According to RPA@r2SCAN, Ag₂In₅ in C2/m (remark: doubtful: it includes the strain energy of another functional's geometry) has a formation energy of 0.03 eV atom⁻¹.
At the r2SCAN level, Nb₄LiAlC₂ in P6̄m2 shows a formation energy of -0.41 eV atom⁻¹.
At the r2SCAN level, ordered Rb₀.₅K₀.₅NbO₃ in Amm2 shows a formation energy of -2.79 eV atom⁻¹.
At the SevenNet-0 (machine-learned potential) level, Ba₂InSnP in P2₁/m shows a formation energy of -0.81 eV atom⁻¹.